Task: estimate the HSE06 result for monoclinic Ca2TiSnPN3 in Pm, monoclinic (-1.2% isotropic strain within the (001) plane).
Answer: longest distance from Ca to its first shell of neighbours 2.788 Å and strain normal to the (001) plane 1.032 %